crystal; symmetry; case; functional; remark; shortest Ga-As bond (at the As core) [Å]; longest Ga-As bond (at the As core) [Å]; As-As bond length (at the As core) [Å]
GaAs; F-43m; 30° Shockley partial, Burgers vector 1/6⟨112⟩, line along ⟨110⟩, glide plane (111), core structure: glide set, with its core atoms paired along the line, dipole array with cores 19 Å apart; DFT-r2SCAN; not checked against measurements; 2.40; 2.56; 2.53